First-principles data

formula	space group	case	functional	remark	result
MgRh6P4	P-6m2	wavelength: 633, thickness: 10	PBE	-	lowest plasma energy ħω_p over all polarisations 2.55 eV; reflectivity at 633 nm 47 %; localised surface plasmon Q factor (−ε1/ε2) for 633 nm light 0.00; CIELAB L* 74; redness (a*) 0.00; CIELAB b* -2
SnSc₄N₃	P3m1, No. 156	-	PBE	-	net spin moment 0.00 μB/atom
MoHf₂Li₁₀N₈	P2₁/m, No. 11	-	HSE06	-	calculated bandgap energy 3.17 eV
Ho₄O₅Cl₂	R3̄m, No. 166	-	r²SCAN+D4	4f moments left out	net spin moment 0.00 μB/atom
Mn₂CaAsP	P2₁/m, No. 11	-	r²SCAN+rVV10, averaged at 300 K	-	average hole effective mass 0.48 m0
TlLiI	P4/nmm, No. 129	wavelength: 633, thickness: 10	r²SCAN, for the best-conducting or the mean polarisation	-	lowest plasmon energy for the most conductive or the average polarisation 2.30 eV
Au₂Ca	P6/mmm, No. 191	-	r2SCAN	-	width of the photon-energy range with indefinite permittivity 0.48 eV; metric chroma (C*) 14; CIELAB L* 79; redness (a*) -10; CIELAB b* 10; lowest plasma energy ħω_p over all polarisations 4.82 eV
cubic perovskite MgCsH₃	-	-	r2SCAN	-	calculated density 3.50 g/cm³; cohesion energy 2.16 eV/atom
Mn7CuSi13	Cc	-	HSE06	-	calculated minimum direct band gap 1.21 eV
Zr₂ONCl₂	R3m, No. 160	-	rev-vdW-DF2	-	E_form -2.33 eV/atom
Pt₃Rb₂Te₄	Fmmm, No. 69	-	HSE06	-	calculated bandgap energy 1.39 eV
NiSrN	P4₂/mmc, No. 131	-	isotropic Eliashberg theory in r²SCAN	-	isotropic Eliashberg Tc (r2SCAN) 0.0 K
β-LiAsSe₂	-	-	DD-RSH-CAM with spin-orbit coupling	-	calculated DD-RSH-CAM Eg(min. direct) − Eg(fundamental) 0.11 eV
AuTeI	P2₁/c, No. 14	-	r²SCAN+rVV10	-	largest principal effective mass of holes 1.64 m0; energy separation between the highest and second-highest valence bands at the VBM k-point 0.37 eV; smallest splitting between the lowest and next conduction bands near the conduction band minimum 0.16 eV; minimum VB1–VB2 splitting over states near the VBM 0.00 eV; larger of the average electron and hole effective masses 0.82 m0
Li5AgBr6	P3m1	-	r²SCAN+rVV10	-	V/N 25.3 Å³ per atom
BeNiHf₂Si₂	P6̄m2, No. 187	-	r2SCAN	-	net spin moment 0.00 μB/atom